DFT results

Calculations on Ni6InPo2 [I4mm] with r2SCAN meta-GGA yield a volume per atom of 16.0 Å^3/atom.